First-principles data

C15H17FN2O5 [P21] by r²SCAN+rVV10 => mean Bader charge (C) 0.24 e, mean Bader charge (H) 0.06 e, mean Bader charge (O) -0.79 e, mean Bader charge (N) -0.04 e, mean Bader charge (F) -0.69 e
MgCdSe2 [P3m1] by r²SCAN+rVV10 => mean Bader charge (Mg) 1.67 e, mean Bader charge (Cd) 0.80 e, mean Bader charge (Se) -1.24 e